Simulation summary

An O atom (bonded to O, and to Ge of the surface; one of 2 alike) of intact adsorbed O3 on bare Ge(100), with buckled dimers (p(2×2)) (coverage 0.78 per nm²) was studied in r2SCAN ΔSCF on r2SCAN+rVV10 geometries (remark: not checked against measurements; at best metastable, as a reacted form is lower), where its initial-state contribution to the O 1s core-level shift relative to O bonded to O in gas-phase O₃ equals -2.02 eV.
Within harmonic transition-state theory on r2SCAN+rVV10//rev-vdW-DF2, the reaction Ru(acac)2(CO)2* → Ru(CH3C(O)CC(CH3)O)(acac)(CO)2* + H* on Al-terminated RuAl(100) precovered with 14.9 Al per nm² (1.61 nm² cell, acac: acetylacetonate) (remark: the same calculation in rev-vdW-DF2 missed its lab check on clean surfaces' barriers; the program warned about an electronic state; an adsorbed state may be short-lived; the layer is metastable; may be too fast, as any rise to the separated fragments isn't counted) is found to have a base-10 logarithm of the forward reaction rate constant in s⁻¹ at 200 °C of -1.3, a base-10 logarithm of the forward reaction rate constant in s⁻¹ at 300 °C of 1.1 and a base-10 logarithm of the forward reaction rate constant in s⁻¹ at 400 °C of 2.9.